{"formula": "KGaSi", "sg": "P-6m2", "xc": "PET-MAD-S 1.6 (machine-learned potential)", "minimum optical phonon frequency ω_min at the Γ point (imaginary modes negative) [1/cm]": 107.6, "isotropic average of the lattice thermal conductivity tensor at 300 K [W/m·K]": 9.220, "lattice contribution to the thermal conductivity normal to the c axis at 300 K [W/m·K]": 12.31, "lattice thermal conductivity κ_L along c at 300 K [W/m·K]": 3.033, "average κ_L at 300 K (isotopically pure) [W/m·K]": 9.770}
{"formula": "Cu3AsTe4", "sg": "I-42m", "xc": "PBEsol", "minimum optical phonon frequency ω_min at the Γ point (imaginary modes negative) [1/cm]": 53.41}
{"formula": "NiCuSn4", "sg": "P4/mmm", "case": "+3.6% shear strain between [110] and [001]", "xc": "r2SCAN", "minimum optical phonon frequency ω_min at the Γ point (imaginary modes negative) [1/cm]": 62.90}
{"formula": "GaLaO2S", "sg": "#99", "xc": "SevenNet-l3i5+D3(BJ) (machine-learned potential)", "minimum optical phonon frequency ω_min at the Γ point (imaginary modes negative) [1/cm]": 118.8}